First-principles data

Fe6AlSb3 (P6_3/m); r²SCAN; density 7.07 g/cm3; signed distance to the hull of all other phases (positive above) 139 meV/atom; crystal binding energy relative to isolated atoms 3.87 eV atom⁻¹; DOS at E_F 0.53 per eV per atom
Zr2CuSi2PSe (P4/nmm); r2SCAN+rVV10; density 5.91 g/cm3; crystal binding energy relative to isolated atoms 5.55 eV atom⁻¹; DOS at E_F 0.116 per eV per atom
ScMoSi62 (R3m); r²SCAN; density 2.44 g/cm3; signed distance to the hull of all other phases (positive above) 88 meV/atom; crystal binding energy relative to isolated atoms 4.63 eV atom⁻¹
Zr5Ir3C (P6_3/mcm); r²SCAN; density 11.05 g/cm3; signed distance to the hull of all other phases (positive above) 78 meV/atom; crystal binding energy relative to isolated atoms 7.22 eV atom⁻¹; DOS at E_F 0.90 per eV per atom
Ti8Ga5N4 (P-6m2); r²SCAN; density 5.80 g/cm3; signed distance to the hull of all other phases (positive above) 14 meV/atom; crystal binding energy relative to isolated atoms 5.41 eV atom⁻¹; DOS at E_F 0.41 per eV per atom
Tm2Ge2O7 (Fd-3m); r²SCAN; density 8.36 g/cm3; signed distance to the hull of all other phases (positive above) -58 meV/atom
BaRu2Al9 (P6/mmm); r²SCAN; density 4.17 g/cm3; signed distance to the hull of all other phases (positive above) 36 meV/atom; crystal binding energy relative to isolated atoms 4.39 eV atom⁻¹; DOS at E_F 0.39 per eV per atom
Sr5In4 (C2/m); r²SCAN; density 4.41 g/cm3; signed distance to the hull of all other phases (positive above) 35 meV/atom; crystal binding energy relative to isolated atoms 2.55 eV atom⁻¹; DOS at E_F 0.72 per eV per atom